formula & theory & valence band offset (CaCd2Sb2 relative to SnO2) [eV] & conduction band offset (CaCd2Sb2 relative to SnO2) [eV] \\
\hline
P-3m1 CaCd2Sb2(0001) on P42/mnm SnO2(100) & r2SCAN+rVV10 with HSE06 band edges & 3.79 & 1.52 \\